{"formula": "bismuth disulfide", "sg": "C2/m, No. 12", "case": "(001) face, thickness t = 22.0 Å", "xc": "DFT-r2SCAN", "E_vac − E_CBM [eV]": 3.82}